Within transition-state theory on rev-vdW-DF2//r2SCAN+rVV10, the reaction O-H* + Mo(PhEt)2 → O-Mo(PhEt)(PhEt·H)* (Mo(PhEt)2 = bis(ethylbenzene)molybdenum) on amorphous SiO₂ surface with an OH density of 4.1 nm⁻² (supercell area 1.45 nm², p_gas = 10 Pa) (remark: this method missed its lab check on sticking probabilities; a lower path may exist; an approximate top, which may be no true saddle; one patch of a glass that a learned potential made; the product can fall back, so it assumes a further step that takes 1 s; the slab has a lower form) is found to have a log10 of net reaction events per site per second at 150 °C, disregarding competing reactions of -4.7, a log10 of net reaction events per site per second at 250 °C, disregarding competing reactions of -6.8, a log10 of net reaction events per site per second at 350 °C, disregarding competing reactions of -8.2 and a log10 of net reaction events per site per second at 450 °C, disregarding competing reactions of -9.2.
Within transition-state theory on optB88-vdW//r2SCAN+rVV10, the reaction MoF6 → MoF5* + F* (opening one of the surface's Si-N bonds) on amorphous Si₃N₄ with surface densities of 4.3 NH₂ and 4.3 NH per nm² (supercell area 1.16 nm², p_gas = 10 Pa) (remark: r2SCAN+rVV10 missed its lab check on sticking probabilities; its edge-sharing tetrahedra may be unusually reactive; one patch of a glass that a learned potential made; the product can fall back, so it assumes a further step that takes 1 s; the slab has a lower form; with estimated vibrations) is found to have a log10 of net reaction events per site per second at 150 °C, disregarding competing reactions of 4.2, a log10 of net reaction events per site per second at 250 °C, disregarding competing reactions of 3.7, a log10 of net reaction events per site per second at 350 °C, disregarding competing reactions of 1.1 and a log10 of net reaction events per site per second at 450 °C, disregarding competing reactions of -0.9.
The reaction O-H* + GeH4 → O-GeH3* + H2 on amorphous Al₂O₃ surface with an OH density of 7.2 nm⁻² (supercell area 1.11 nm², p_gas = 10 Pa) was studied in transition-state theory on ωB97M-V//r2SCAN+rVV10 (remark: r2SCAN+rVV10 missed its lab check on sticking probabilities; a higher saddle may lie on the way; a lower path may exist; includes a surface proton's move; one patch of a glass that a learned potential made; other bonds change too; the slab has a lower form), where its log10 of net reaction events per site per second at 150 °C, disregarding competing reactions equals -16.6, its log10 of net reaction events per site per second at 250 °C, disregarding competing reactions equals -13.4, its log10 of net reaction events per site per second at 350 °C, disregarding competing reactions equals -11.1 and its log10 of net reaction events per site per second at 450 °C, disregarding competing reactions equals -9.5.
Within transition-state theory on optB88-vdW//r2SCAN+rVV10, the reaction [C4H9S]* + AlCl3 → Cl* + [C4H9S]AlCl2* at a full inhibitor layer of butanethiol (bound by BuSH → C4H9S* + ½ H2; 6.1 per nm²), less one molecule per cell, on bare Cu(111) surface (supercell area 1.48 nm², p_gas = 10 Pa) (remark: not checked against measurements; from a constrained structure, not a true saddle; the product can fall back, so it assumes a further step that takes 1 s; the top may be a constrained point on the way into the layer; with estimated vibrations) is found to have a log10 of net reaction events per site per second at 150 °C, disregarding competing reactions of -0.3, a log10 of net reaction events per site per second at 250 °C, disregarding competing reactions of -2.6 and a log10 of net reaction events per site per second at 350 °C, disregarding competing reactions of -4.1.
Within transition-state theory on rev-vdW-DF2//r2SCAN+rVV10, the reaction O-H* + HfCl4 → O-HfCl3* + HCl at a full inhibitor layer of ethanol (bound by EtOH + OH* → C2H5O* + H2O; 5.9 per nm²), less one molecule per cell, on amorphous HfO₂ surface with an OH density of 6.7 nm⁻² (supercell area 1.19 nm², p_gas = 10 Pa) (remark: not checked against measurements; one patch of a glass that a learned potential made; with estimated vibrations) is found to have a log10 of net reaction events per site per second at 150 °C, disregarding competing reactions of -8.6, a log10 of net reaction events per site per second at 250 °C, disregarding competing reactions of -7.2 and a log10 of net reaction events per site per second at 350 °C, disregarding competing reactions of -6.3.
Within transition-state theory on rev-vdW-DF2//r2SCAN+rVV10, the reaction Mo(cht)(CO)3 → Mo(cht)(CO)2* + CO* (Mo(cht)(CO)3 = tricarbonyl(cycloheptatriene)molybdenum) at a full inhibitor layer of 3-hexyne (bound by hexyne → C6H9* + ½ H2; 3.3 per nm²), less one molecule per cell, on bare Mo(110) surface (supercell area 1.54 nm², p_gas = 10 Pa) (remark: not checked against measurements; a spectator ligand has slipped on or left its metal; from a constrained structure, not a true saddle; with estimated vibrations) is found to have a log10 of net reaction events per site per second at 150 °C, disregarding competing reactions of 4.2, a log10 of net reaction events per site per second at 250 °C, disregarding competing reactions of 4.1 and a log10 of net reaction events per site per second at 350 °C, disregarding competing reactions of 3.9.
Within transition-state theory on HSE06-D3(BJ)//r2SCAN+rVV10, the reaction Si-H* + SiH4 → Si-SiH3* + H2 on H-capped silicon (100)-(2×1) surface, one H on each atom of the dimers (supercell area 1.18 nm², p_gas = 10 Pa) (remark: r2SCAN+rVV10 missed its lab check on sticking probabilities; with estimated vibrations) is found to have a log10 of net reaction events per site per second at 150 °C, disregarding competing reactions of -24.0, a log10 of net reaction events per site per second at 250 °C, disregarding competing reactions of -19.0, a log10 of net reaction events per site per second at 350 °C, disregarding competing reactions of -15.6 and a log10 of net reaction events per site per second at 450 °C, disregarding competing reactions of -13.1.
The reaction [C5HF6O2]* + Ru(tmm)(CO)3 → [C5HF6O2]Ru(tmm)(CO)2* + CO (Ru(tmm)(CO)3 = tricarbonyl(trimethylenemethane)ruthenium) at a full inhibitor layer of hexafluoroacetylacetone (enol) (bound by Hhfac → C5HO2F6* + ½ H2; 2.8 per nm²), less one molecule per cell, on bare TiN(100) (1.78 nm² cell, gas at 10 Pa) was studied in transition-state theory on optB88-vdW//r2SCAN+rVV10 (remark: not checked against measurements; a structure isn't fully relaxed; from a constrained structure, not a true saddle; its electronic state is in doubt; the final products' energy is unknown; with estimated vibrations), where its log10 of net reaction events per site per second at 150 °C, disregarding competing reactions equals -31.6, its log10 of net reaction events per site per second at 250 °C, disregarding competing reactions equals -26.0 and its log10 of net reaction events per site per second at 350 °C, disregarding competing reactions equals -22.2.
Within transition-state theory on r2SCAN+rVV10, the reaction Ru(EtCp)2 → C14H17Ru* + H* (by C-H scission; Ru(EtCp)2 = bis(ethylcyclopentadienyl)ruthenium) at a full inhibitor layer of 2,2,6,6-tetramethyl-3,5-heptanedione (enol) (bound by Hthd → C11H19O2* + ½ H2; 1.9 per nm²) on bare Ru(0001) (1.57 nm² cell, gas at 10 Pa) (remark: not checked against measurements; an unconfirmed saddle; assumes that the H is carried off; with estimated vibrations) is found to have a log10 of net reaction events per site per second at 150 °C, disregarding competing reactions of -10.0, a log10 of net reaction events per site per second at 250 °C, disregarding competing reactions of -8.4 and a log10 of net reaction events per site per second at 350 °C, disregarding competing reactions of -7.3.
The reaction MoCp2H2 → MoH(C5H5)2* + H* (MoCp2H2 = bis(cyclopentadienyl)dihydridomolybdenum) at a full inhibitor layer of (dimethylamino)trimethylsilane (bound by SiMe3(NMe2) → SiC5H14N* + ½ H2; 2.0 per nm²), less one molecule per cell, on bare W(110) surface (supercell area 1.48 nm², p_gas = 10 Pa) was studied in transition-state theory on optB88-vdW//r2SCAN+rVV10 (remark: not checked against measurements; assumes that the H is carried off; from a constrained structure, not a true saddle; with estimated vibrations), where its log10 of net reaction events per site per second at 150 °C, disregarding competing reactions equals 4.2, its log10 of net reaction events per site per second at 250 °C, disregarding competing reactions equals 4.2 and its log10 of net reaction events per site per second at 350 °C, disregarding competing reactions equals 4.1.
Within transition-state theory on rev-vdW-DF2//r2SCAN+rVV10, the reaction O-H* + HfCl4 → O-HfCl3* + HCl at a full inhibitor layer of butanethiol (bound by BuSH + OH* → C4H9S* + H2O; 3.0 per nm²), less one molecule per cell, on hydroxylated monoclinic ZrO2(-111), with 4.5 bridging OH per nm² (1.33 nm² cell, gas at 10 Pa) (remark: not checked against measurements; from a constrained structure, not a true saddle; the products lie above the transition state; with estimated vibrations) is found to have a log10 of net reaction events per site per second at 150 °C, disregarding competing reactions of 2.0, a log10 of net reaction events per site per second at 250 °C, disregarding competing reactions of 4.0 and a log10 of net reaction events per site per second at 350 °C, disregarding competing reactions of 4.1.
The reaction [C6H5N]H* + Hf(NMe2)4 → [C6H5N]Hf(NMe2)3* + HNMe2 (Hf(NMe2)4 = tetrakis(dimethylamido)hafnium) at a full inhibitor layer of aniline (bound by aniline + OH* → C6H6N* + H2O; 3.9 per nm²), less one molecule per cell, on amorphous Ta₂O₅ surface with an OH density of 4.7 nm⁻² (supercell area 1.27 nm², p_gas = 10 Pa) was studied in transition-state theory on optB88-vdW//r2SCAN+rVV10 (remark: not checked against measurements; from a constrained structure, not a true saddle; one patch of a glass that a learned potential made; the slab has a lower form; the true top may be higher; with estimated vibrations), where its log10 of net reaction events per site per second at 150 °C, disregarding competing reactions equals -5.2, its log10 of net reaction events per site per second at 250 °C, disregarding competing reactions equals -5.5 and its log10 of net reaction events per site per second at 350 °C, disregarding competing reactions equals -5.7.